formula	space group	system	functional	remark	result	experiment
ordered Zr₀.₇₅Ti₀.₂₅Te₂	R-3m	2D form, 1 layer thick	rVV10	-	energy of cleavage 0.39 J/m²	-
Au2Ag2SnBi	I4mm	-	HSE06 hybrid DFT	doubtful: it includes the strain energy of another functional's geometry	ΔEf -0.04 eV/atom	-
MgHf₄Zr₅	P4/mmm	(110) face, 8.9 Å slab	r2SCAN meta-GGA	-	average distance from each atom to its closest neighbor 3.002 Å; height difference between the highest and lowest nuclei in the film 6.978 Å; separation of the closest pair of atoms 2.990 Å	-
ordered Ga₀.₇₅Al₀.₂₅As	P3m1	(11-20) face, 8.0 Å slab	DFT (PBEsol)	-	computed Eg 1.38 eV	Ga0.75Al0.25As (alloy, F-43m): band gap = 1.81 eV (film, 300 K, direct, reflectivity)
TiNbGe	P-62m	(10-10) surface, 5.9 Å film	r2SCAN+SOC	-	DOS within ~0.2 eV of EF 1.163 states/eV per atom	-
Co₂Ag₃Al₂	P-1	-	DFT (PBEsol)	-	DOS within ~0.4 eV of EF 0.756 states/eV per atom	-
Zr₄ZnGa	P4/mcc	neutral Zn antisite on the Zr site (ZnZr), cell size N_atoms = 24	r2SCAN+D3(BJ)-ATM	doubtful: the average over energy may be far from the value at the Fermi level itself, and can even change the other way	DOS within ~0.4 eV of EF 0.985 states/eV per atom	-
Ag₇In₃	C2/m	-	DFT (PBEsol)	-	DOS within ~0.4 eV of EF 0.275 states/eV per atom	-
ZrNi₂Si₂	I4/mmm	Ru-on-Si substitution (RuSi), 1/10 substitution	vdW-DF-C09	-	DOS within ~0.4 eV of EF 0.618 states/eV per atom	-
CsRbK₂OI₂	I4mm	neutral Cs antisite on the Rb site (CsRb), 35-site supercell, all Δμ = 0 relative to the elemental phases	SevenNet-0 (machine-learned potential)	-	formation energy E_f -0.07 eV	-
In₄GaP₄As	Imm2	(010) face, 6.2 Å slab	HSE06 hybrid DFT	-	computed Eg 0.85 eV	-
CdZn₂STe₂	C222	Bi-on-Te substitution (BiTe), 25% Bi substitution	WC	-	computed E_gap (HOMO-LUMO) 0.000 eV	-